Calculated properties

| crystal | symmetry | method | ΔE$_f$ [eV atom⁻¹] |
|---|---|---|---|
| tetragonal SnCuPd$_2$ | No. 123 | DFT-PBEsol | -0.4 |